DFT results

Task: estimate the PBEsol result for In$_4$PAs$_2$Sb (P$\bar{4}$2m).
Answer: bulk modulus 54 GPa

Q: What does SevenNet-l3i5 (machine-learned potential) give for SrAg$_5$Zn (I$\bar{4}$m2)?
A: The shear modulus (Hill average) is 13.38 GPa, the Young's modulus (Hill average) is 37.57 GPa, the elastic constant C11 is 73.12 GPa, the elastic constant C12 is 65.46 GPa, the elastic constant C13 is 48.70 GPa and the elastic constant C33 is 122.4 GPa.

Q: What does HSEsol give for CuAgIn$_4$ (P4/mmm)?
A: The bulk modulus is 67 GPa.

Q: What does PET-OMAD-S (machine-learned potential) give for TiSSe (Pnma)?
A: The volume is 20.0 Å³ per atom.

Task: estimate the r2SCAN result for Al$_2$In$_2$AsSb$_3$ (C2).
Answer: energy of formation -0.31 eV per atom

Task: estimate the PET-OMAD-S (machine-learned potential) result for Ti$_2$IrRhSb$_2$ (P$\bar{4}$m2).
Answer: volume 18.8 Å³ per atom

Task: estimate the PET-MAD-S 1.6 (machine-learned potential) result for TiPdGeSi (Pmn2$_1$).
Answer: energy of formation -0.39 eV per atom

Q: What does MACE-MPA-0 (machine-learned potential) give for PdRh$_2$ (Immm)?
A: The bulk modulus is 216 GPa.

Task: estimate the WC result for LiZrPdIn (F-43m).
Answer: hole mass (harmonic mean over directions) 0.680 m_e

Q: What does PBEsol give for RhPt2Zn (I-4m2)?
A: The bulk modulus is 242 GPa.

Q: What does HSE06 give for Hf$_2$SnPtSe$_8$ (P3m1)?
A: The theoretical smallest direct gap is 1.679 eV.

Q: What does PBEsol give for NaLiIn$_2$Te$_4$ (I$\bar{4}$)?
A: The static permittivity is 9.6.

Task: estimate the r2SCAN result for ordered CuS0.25Se0.25Te0.5 (P3m1) (+3% biaxial strain in the (10-10) plane).
Answer: lowest optical phonon at the zone centre (negative if imaginary) 37.24 cm⁻¹

Task: estimate the PBEsol result for KNaCdSnS$_4$ (I$\bar{4}$).
Answer: static permittivity 9.7

Q: What does PBEsol give for MgScZnNi (F$\bar{4}$3m)?
A: The energy of formation is -0.29 eV per atom.

Q: What does PBEsol give for Fe$_2$BiSbO$_8$ (Immm) (uniaxial strain ∥ [100]: +2.4%, transverse dimensions constant)?
A: The lowest optical phonon at the zone centre (negative if imaginary) is 37.19 cm⁻¹.

Q: What does r2SCAN+D3(BJ)-ATM give for K2Li2SnTe4 (C222) (remark: doubtful)?
A: The static permittivity is 10.5.

Task: estimate the BLYP result for Ta$_4$WCr (P4/mmm).
Answer: theoretical band gap 0.00 eV

Task: estimate the r2SCAN result for SrSbNO$_2$ (Ima2).
Answer: lowest optical phonon at the zone centre (negative if imaginary) -43.31 cm⁻¹

Q: What does r2SCAN+rVV10 give for ZnGeO3 (R-3) (on the lattice of ZnSnO3)?
A: The theoretical smallest direct gap is 1.824 eV.

Q: What does PET-MAD-S 1.6 (machine-learned potential) give for BaAuSn$_3$ (I4mm)?
A: The energy of formation is -0.55 eV per atom.

Q: What does r2SCAN give for CSi$_3$ (Pmmn)?
A: The volume is 14.8 Å³ per atom.

Task: estimate the HSE06 result for Ca$_2$BiSb$_2$ (Immm).
Answer: lowest optical phonon at the zone centre (negative if imaginary) 53.47 cm⁻¹

Q: What does r2SCAN+D3(BJ) give for TiV2S3Se3 (P3m1)?
A: The volume is 19.4 Å³ per atom.

Task: estimate the PET-OMat-S (machine-learned potential) result for MgYNi$_2$Ga$_2$ (P$\bar{3}$m1).
Answer: energy of formation -0.49 eV per atom

Task: estimate the LDA result for PtNi$_3$ (R$\bar{3}$m) ([1$\bar{1}$00]–[0001] shear strain: +4.5%).
Answer: theoretical band gap 0.00 eV

Task: estimate the PET-MAD-S 1.6 (machine-learned potential) result for HfMoPt$_4$ (Pmmm).
Answer: energy of formation -0.71 eV per atom

Q: What does PBEsol give for Ba3Mg2CdO6 (C2) (remark: doubtful)?
A: The hole mass (harmonic mean over directions) is 4.435 m_e.

Task: estimate the PBEsol result for TiTaMo6 (Amm2).
Answer: volume 15.5 Å³ per atom

Task: estimate the HSE06 result for Cs$_2$KSbF$_6$ (Fm$\bar{3}$m).
Answer: volume 21.9 Å³ per atom

Q: What does HSE06 give for CoBiS (Pmn2$_1$) ((010) in-plane biaxial strain of +1.5%)?
A: The volume is 18.5 Å³ per atom.

Q: What does PBEsol give for Lu4Se5S (P-1) (remark: doubtful)?
A: The mean electron mass is 0.37 electron masses.